Task: estimate the vdW-DF2 result for GaCl3 adsorbed on bare Ir(111) (coverage 0.98 per nm², intact) (remark: the same calculation in r2SCAN+rVV10 missed its lab check; counts from the monomer, though the vapour can be largely dimers; at best metastable, as a reacted form is lower in r2SCAN+rVV10).
Answer: adsorption energy (negative if bound) -1.63 eV

Q: What does r2SCAN+rVV10//rev-vdW-DF2 give for Ni(iPr-dad)2 adsorbed on Al/Ni-terminated NiAl(110) (iPr-dad: 1,4-diisopropyl-1,4-diazabutadiene) (remark: the same calculation in rev-vdW-DF2 missed its lab check)?
A: The adsorption energy E_ads (negative = bound) is -1.22 eV and the formation energy ΔEf with respect to solid nickel and gaseous CH₄, NH₃ and H₂ is 16.66 eV.

Q: What does rev-vdW-DF2 give for WOCl4 adsorbed on bare NiSi(010), in the setting Pnma, whose b is the shortest axis (coverage 0.89 per nm², intact) (remark: not checked against measurements; may include a relaxation of the slab itself; the thin slab distorts; the surface is metastable, as it has a lower form; at best metastable, as a reacted form is lower in r2SCAN+rVV10)?
A: The adsorption energy (negative if bound) is -2.93 eV.

Q: What does r2SCAN+rVV10 give for SiH2(NMe2)2 adsorbed on fluorinated monoclinic HfO2(-111), with 18.3 F per nm² (associative (non-dissociative) adsorption at 0.76 nm⁻²) (remark: not checked against measurements; the surface is metastable, as it has a lower form; a bond of the surface opens)?
A: The adsorption energy (negative if bound) is -1.32 eV.